amorphous indium gallium zinc oxide with an atomic ratio of In:Ga:Zn = 5:1:3, O atom (bonded to 2 In and 1 Ga; 2.71 Å from the defect) at an O vacancy holding one H (charge -1; as H on metal; the missing O was bonded to 3 In and 1 Zn; nearest metals In at 1.6 Å, In at 2.0 Å, Zn at 2.1 Å, In at 2.7 Å and In at 3.4 Å) / LAK on r²SCAN geometries (remark: such values missed their lab check; a learned potential made the glass; it may ionize in a larger cell; metals trap two of the electrons, and in HSE06 such forms are almost never as stable as charge +1) / ¹⁷O NMR quadrupolar coupling parameter C_Q: 4.87 MHz
reduced-density amorphous InGaZnO4 (ρ = 5.24 g cm⁻³), In atom (neighbours O at 2.05, 2.07, 2.14, 2.16 and 2.20 Å; nearest metal Zn at 3.04 Å; 5.11 Å from the defect) at an O vacancy with one H 2.5 Å away (charge 0; as H on metal; the missing O was bonded to 1 Ga and 2 Zn; the metals nearest to the vacant site are Ga at 1.7 Å, Zn at 1.8 Å, Zn at 2.2 Å, Ga at 3.5 Å and Zn at 3.6 Å) / r2SCAN (remark: not checked against measurements; a learned potential made the glass; this method's Ga and In couplings were 30 to 70% too small in two measured radicals; the isotropic part lacks core polarization; this form is never the stable one in HSE06) / a_iso(¹¹⁵In): 52.0 MHz / principal value of A(¹¹⁵In) with the smallest magnitude: 49.0 MHz / principal ¹¹⁵In hyperfine coupling constant of intermediate magnitude: 49.9 MHz / ¹¹⁵In hyperfine coupling tensor principal component (largest in magnitude): 57.3 MHz
GaP, Pd dopant on a Ga site (PdGa), charge 0, spin 3/2, about Td symmetry, nucleus: Ga with 4 P at 2.36 Å, 6.67 Å from the atom with the most spin, mean of 12 alike / HSE06 (remark: the ground state is unsure) / site spin magnetisation (Voronoi-cell integration): -0.001 electrons / local p-channel spin population (PAW-sphere projection): -0.001 electrons
m-O2Zr, vacancy–Ca defect pair (VO–CaZr), in its lowest form at each charge / HSE06 (remark: not checked against measurements) / (−1/−2) thermodynamic transition level above the valence band edge: 4.88 eV / pressure coefficient of ε(-1/-2) − EV: 6 meV/GPa / pressure dependence of the (-1/-2) level depth below EC, d(EC − ET)/dP: -10 meV/GPa
isolated Ag atom dissolved interstitially in a-C:H (H atomic fraction 36%), charge 0, mean over cells / HSE06 on r²SCAN geometries (remark: not checked against measurements; the glass is a bond-switching model; charge or spin leaves the guest in some cells; an electronic state is unsure; may be too low, as a lower state was found; a lower path may be missing) / migration energy barrier to a distance of 10 Å, referenced to the lowest site: 1.34 eV
Si(111), with one H on each top Si atom, etch step (*Si)3Si(OCH3) + HF(g) → (*Si)2SiF(OCH3) + *SiH (HF breaking the Si-Si back bond), 1.15 nm² cell / r²SCAN+rVV10 / length of the newly formed Si–F bond in the product: 1.62 Å / length of the newly formed Si–H bond in the product: 1.50 Å
gas-phase abstraction reaction of IrH(CO)4 with NH2 to give Ir(CO)4 and NH3 / CCSD(T)//ωB97X-D3(BJ) (remark: the same calculation in ωB97M-V missed its lab check on transition metals' reaction enthalpies; strong spin-orbit coupling is left out) / heat of reaction ΔH at 298 K: -134.8 kJ mol⁻¹
S_Co in CoAl(110) (Al/Co-terminated, site depth 0.2 Å), S relaxes off the site / rev-vdW-DF2 / height h of S above the top atoms of the bare surface: 1.34 Å / S offset from the lattice site: 2.06 Å / shortest d(S–Co): 2.19 Å / shortest d(S–Al): 2.40 Å / q_Bader(S): -1.14 e / maximum host-atom displacement: 0.13 Å